DFT results

HSE06 on r2SCAN geometries gives an In atom (bonded to 6 O; 3.67 Å from the defect) at an O vacancy (charge 0; the missing O was bonded to 1 In, 1 Ga and 2 Zn; nearest metals In at 1.7 Å, Zn at 1.9 Å, Zn at 2.1 Å, Ga at 2.6 Å and In at 3.3 Å) in InGaZnO4 in the amorphous state (remark: such values missed their lab check, which had only other elements; a learned potential made the glass) a C_Q (e²qQ/h) of ¹¹⁵In of 222 MHz.